First-principles data

Compound  Space group  System  Method  Remark  Density of states within about 0.2 eV of the Fermi level [states/eV per atom]
InPd2Zr  -  (110)-oriented film, approx. thickness 7 Å, Al instead of the outermost In  DFT-HSE06  doubtful  0.421
Al7In6  No. 166  (10-11) surface plane, 14.3 Å thick  mBEEF  -  0.450